## In2AlN3 [I-4m2]
HSE results
calculated minimum direct band gap: 1.55 eV
calculated E_gap with SO coupling: 1.54 eV

## monoclinic Ca5CdO6 [No. 12]
HSE results
calculated minimum direct band gap: 4.90 eV
calculated E_gap with SO coupling: 4.74 eV

## monoclinic Mo9O26 [No. 13]
r2SCANh results
calculated minimum direct band gap: 0.19 eV
calculated density: 4.27 g/cm³

## monoclinic Cu2MgGeTe3S [No. 8]
HSE06+D3 results
calculated minimum direct band gap: 1.32 eV
calculated E_gap with SO coupling: 1.07 eV
calculated density: 5.36 g/cm³
formation energy ΔE_cp relative to the most competing phases: 110 meV/atom

## chalcopyrite CuGaTe2
HSEsol results
calculated minimum direct band gap: 1.40 eV
calculated E_gap with SO coupling: 1.15 eV
calculated density: 6.05 g/cm³
formation energy ΔE_cp relative to the most competing phases: -71 meV/atom
expt.: band gap 1.2 eV (chalcopyrite, 300 K), band gap 1.24 eV (300 K, p-type), density 5.95 g/cm³ (chalcopyrite, 298 K)

## orthorhombic perovskite YGaO3
HSE results
calculated minimum direct band gap: 5.83 eV
calculated E_gap with SO coupling: 5.83 eV
calculated density: 6.27 g/cm³
formation energy ΔE_cp relative to the most competing phases: 45 meV/atom

## Ba3GeO5 [I4/mcm]
HSE results
calculated minimum direct band gap: 4.58 eV
calculated density: 6.02 g/cm³
formation energy ΔE_cp relative to the most competing phases: 6 meV/atom
expt.: Ba3GeO5 (tetragonal): density 5.79 g/cm³

## triclinic Pb15VS48 [No. 1]
HSE results
calculated minimum direct band gap: 0.71 eV

## hexagonal ZnWN2 [No. 194]
HSE06+D3 results
calculated minimum direct band gap: 2.51 eV
calculated E_gap with SO coupling: 1.03 eV
calculated density: 12.12 g/cm³
formation energy ΔE_cp relative to the most competing phases: -66 meV/atom

## trigonal RbK3(SeO3)2 [No. 147]
HSE results
calculated minimum direct band gap: 5.91 eV

## stannite-type Cu2ZnGeS4
HSE06+D3 results
calculated minimum direct band gap: 1.86 eV
calculated E_gap with SO coupling: 1.84 eV
calculated density: 4.50 g/cm³
formation energy ΔE_cp relative to the most competing phases: 6 meV/atom
expt.: band gap 2.25 eV (stannite, 300 K, direct), density 4.354 g/cm³ (stannite, 300 K, X-ray)

## orthorhombic perovskite LaTmO3
HSE results
remark: 4f levels left out
calculated minimum direct band gap: 6.45 eV
calculated E_gap with SO coupling: 6.42 eV

## cubic IrAsSe [No. 198]
r2SCANh results
calculated minimum direct band gap: 2.61 eV
calculated E_gap with SO coupling: 2.11 eV
calculated density: 10.90 g/cm³
formation energy ΔE_cp relative to the most competing phases: 8 meV/atom
expt.: IrAsSe (pyrite type, Pa-3): density 10.97 g/cm³ (298 K, X-ray density)

## hexagonal NaSrAs [No. 189]
HSE results
calculated minimum direct band gap: 1.55 eV
calculated E_gap with SO coupling: 1.50 eV

## B1 PbS
HSE results
calculated minimum direct band gap: 0.81 eV
calculated E_gap with SO coupling: 0.31 eV
expt.: smallest direct gap 0.41 eV (rocksalt, 300 K, direct), band gap 0.42 eV (300 K)

## beta-SrCN2
HSE results
calculated minimum direct band gap: 5.42 eV